MgZnSi2SbP3 in P1 by HISS (remark: doubtful: it includes the strain energy of another functional's geometry) → mixing enthalpy with respect to I-4 MgZnSi2P4 and I-4 MgZnSi2Sb4 40.92 meV/atom